HSE06-D3(BJ)//r2SCAN+rVV10 run on NiCl2(10-14) surface with one added formula unit of NiCl2, reaction Ni* + 2 Cl* + 2 Hhfac(g) → Ni(hfac)2(g) + 2 HCl(g) at the added Ni atom (originally bonded to 4 Cl), surface area of 1.44 nm² per cell (remark: r2SCAN+rVV10 missed its lab check on which materials etch; a structure isn't fully relaxed; another spin state is close in energy) finished: overall reaction energy, normalized per atom removed = 0.99 eV
rev-vdW-DF2//r2SCAN+rVV10 run on CuCl2 (001), reaction Cu* + 2 Cl* + N2H4(g) → Cu vacancy + CuCl2(N2H4)(g) at a top Cu atom (originally bonded to 4 Cl), surface area of 1.67 nm² per cell (remark: not checked against measurements; a lower magnetic state may exist; its electronic state is in doubt) finished: overall reaction energy, normalized per atom removed = 1.52 eV
RPBE//r2SCAN+rVV10 run on bulk HfF4 (C2/c), etch reaction HfF4(s) + NH3(g) → HfF4(NH3)(g) (remark: only r2SCAN+rVV10 has a lab check's verdict) finished: overall reaction energy, normalized per atom removed = -0.25 eV
rev-vdW-DF2//r2SCAN+rVV10 run on β-phase ZrF4(100), reaction Zr* + 4 F* + 2 HCOOH(g) → Zr vacancy + ZrF2(HCOO)2(g) + 2 HF(g) at a top Zr atom (originally bonded to 6 F), surface area of 1.54 nm² per cell (remark: r2SCAN+rVV10 missed its lab check on which materials etch) finished: overall reaction energy, normalized per atom removed = 3.09 eV
ωB97M-V//r2SCAN+rVV10 run on MgCl2 (10-14), reaction Mg* + 2 Cl* + DME(g) → Mg vacancy + MgCl2(DME)(g) (DME = 1,2-dimethoxyethane) at a top Mg atom (originally bonded to 5 Cl), surface area of 1.56 nm² per cell (remark: not checked against measurements) finished: overall reaction energy, normalized per atom removed = 1.51 eV
r2SCAN+rVV10 run on YF3 (010), reaction Y* + 3 F* + Hhfac(g) → Y vacancy + YF2(hfac)(g) + HF(g) at a top Y atom (originally bonded to 8 F), surface area of 1.66 nm² per cell (remark: this method missed its lab check on which materials etch) finished: overall reaction energy, normalized per atom removed = 5.75 eV
rev-vdW-DF2//r2SCAN+rVV10 run on F-terminated m-HfO2(-111) (18.3 F nm⁻²), reaction Hf* + 4 F* + NH3(g) → Hf vacancy + HfF4(NH3)(g) at a top Hf atom (originally bonded to already come out onto the surface, 6.3 Å from its site, and has 6 F), after surface restructuring, in a cell of 1.31 nm² (remark: not checked against measurements; the surface has many rebuilt forms, and lower ones may exist; the surface is metastable, as it has a lower form) finished: overall reaction energy, normalized per atom removed = 1.26 eV
HSE06-D3(BJ)//r2SCAN+rVV10 run on β-phase ZrF4(100), reaction Zr* + 4 F* + Htfac(g) → Zr vacancy + ZrF3(tfac)(g) + HF(g) (tfac = trifluoroacetylacetonate) at a top Zr atom (originally bonded to 6 F), surface area of 1.54 nm² per cell (remark: r2SCAN+rVV10 missed its lab check on which materials etch) finished: overall reaction energy, normalized per atom removed = 2.97 eV
RPBE//r2SCAN+rVV10 run on LaF3 (0001), reaction La* + 3 F* + 3 CH3OH(g) → La vacancy + La(OCH3)3(g) + 3 HF(g) at a top La atom (originally bonded to 9 F), surface area of 1.33 nm² per cell (remark: r2SCAN+rVV10 missed its lab check on which materials etch) finished: overall reaction energy, normalized per atom removed = 5.09 eV
rev-vdW-DF2//r2SCAN+rVV10 run on amorphous Al2O3 surface with an F coverage of 7.2 nm⁻², reaction Al* + 3 F* + 3 HCl(g) → Al vacancy + AlCl3(g) + 3 HF(g) at a top Al atom (originally bonded to 2 O and 2 F), surface area of 1.11 nm² per cell (remark: r2SCAN+rVV10 missed its lab check on which materials etch; one patch of a glass that a learned potential made; the surface is metastable, as it has a lower form) finished: overall reaction energy, normalized per atom removed = 3.48 eV
HSE06-D3(BJ)//r2SCAN+rVV10 run on CoCl2(10-14) with one added CoCl2 unit, reaction Co* + 2 Cl* + Hacac(g) → CoCl(acac)(g) + HCl(g) at the added Co atom (originally bonded to 4 Cl), 1.49 nm² cell (remark: r2SCAN+rVV10 missed its lab check on which materials etch) finished: overall reaction energy, normalized per atom removed = 1.12 eV
RPBE//r2SCAN+rVV10 run on MgF2 (110), reaction Mg* + 2 F* + HCl(g) → Mg vacancy + MgFCl(g) + HF(g) at a top Mg atom (originally bonded to 5 F), surface area of 1.58 nm² per cell (remark: r2SCAN+rVV10 missed its lab check on which materials etch) finished: overall reaction energy, normalized per atom removed = 4.19 eV
r2SCAN+rVV10 run on MgO (bulk) (Fm-3m), etch reaction MgO(s) + 2 HCl(g) + 2 CO(g) → MgCl2(CO)2(g) + H2O(g) finished: overall reaction energy, normalized per atom removed = 0.57 eV
RPBE//r2SCAN+rVV10 run on ZnCl2 (bulk) (Pna21), etch reaction ZnCl2(s) + H(Me2amd)(g) → ZnCl(Me2amd)(g) + HCl(g) (Me2amd = N,N'-dimethylacetamidinate) (remark: only r2SCAN+rVV10 has a lab check's verdict) finished: overall reaction energy, normalized per atom removed = 1.07 eV
RPBE//r2SCAN+rVV10 run on SnF4 (001), reaction Sn* + 4 F* + 4 CH4(g) → Sn vacancy + Sn(CH3)4(g) + 4 HF(g) at a top Sn atom (originally bonded to 6 F), surface area of 1.65 nm² per cell (remark: r2SCAN+rVV10 missed its lab check on which materials etch) finished: overall reaction energy, normalized per atom removed = 4.63 eV
HSE06-D3(BJ)//r2SCAN+rVV10 run on bulk ScF3 (Pm-3m), etch reaction ScF3(s) + Hacac(g) → ScF2(acac)(g) + HF(g) (remark: only r2SCAN+rVV10 has a lab check's verdict) finished: overall reaction energy, normalized per atom removed = 2.76 eV
HSE06-D3(BJ)//r2SCAN+rVV10 run on a-AlF3, reaction Al* + 3 F* + 3 HBr(g) → Al vacancy + AlBr3(g) + 3 HF(g) at a top Al atom (originally bonded to 5 F), surface area of 1.39 nm² per cell (remark: r2SCAN+rVV10 missed its lab check on which materials etch; one site of one small amorphous model) finished: overall reaction energy, normalized per atom removed = 4.32 eV
r2SCAN+rVV10 run on HfO2 (bulk) (P21/c), etch reaction HfO2(s) + 4 CH3OH(g) → Hf(OCH3)4(g) + 2 H2O(g) finished: overall reaction energy, normalized per atom removed = 1.90 eV
RPBE//r2SCAN+rVV10 run on β-phase PbF2(111), reaction Pb* + 2 F* + Si(CH3)3(OCH3)(g) → Pb vacancy + PbF(OCH3)(g) + SiF(CH3)3(g) at a top Pb atom (originally bonded to 7 F), surface area of 1.35 nm² per cell (remark: r2SCAN+rVV10 missed its lab check on which materials etch; the vacancy's form may be peculiar to r2SCAN+rVV10) finished: overall reaction energy, normalized per atom removed = 2.81 eV
HSE06-D3(BJ)//r2SCAN+rVV10 run on fluorinated bixbyite In2O3(111), with 3.4 F per nm², reaction In* + 3 F* + 2 HI(g) → In vacancy + InFI2(g) + 2 HF(g) at a top In atom (originally bonded to 3 O and 3 F), 1.78 nm² cell (remark: r2SCAN+rVV10 missed its lab check on which materials etch) finished: overall reaction energy, normalized per atom removed = 3.94 eV
r2SCAN+rVV10 run on GaF3(01-12) surface with one added formula unit of GaF3, reaction Ga* + 3 F* + 2 CH4(g) → GaF(CH3)2(g) + 2 HF(g) at the added Ga atom (originally bonded to 6 F), surface area of 2.01 nm² per cell (remark: this method missed its lab check on which materials etch) finished: overall reaction energy, normalized per atom removed = 4.62 eV
HSE06-D3(BJ)//r2SCAN+rVV10 run on fluorine-passivated β-Ga2O3(010) with 11.6 fluorine atoms per nm², reaction Ga* + 3 F* + iPrOH(g) → Ga vacancy + GaF2(OiPr)(g) + HF(g) at a top Ga atom (originally bonded to 3 F and 2 O), surface area of 1.37 nm² per cell (remark: r2SCAN+rVV10 missed its lab check on which materials etch; the surface is metastable, as it has a lower form) finished: overall reaction energy, normalized per atom removed = 4.48 eV
rev-vdW-DF2//r2SCAN+rVV10 run on fluorinated wz-ZnO(10-10), 11.9 F nm⁻², reaction Zn* + 2 F* + THF(g) → Zn vacancy + ZnF2(THF)(g) at a top Zn atom (originally bonded to 4 F and 1 O), surface area of 1.34 nm² per cell (remark: not checked against measurements; the surface is metastable, as it has a lower form) finished: overall reaction energy, normalized per atom removed = 1.49 eV
HSE06-D3(BJ)//r2SCAN+rVV10 run on ZnF2 (bulk) (P42/mnm), etch reaction ZnF2(s) + 2 H2(g) → ZnH2(g) + 2 HF(g) (remark: only r2SCAN+rVV10 has a lab check's verdict) finished: overall reaction energy, normalized per atom removed = 3.37 eV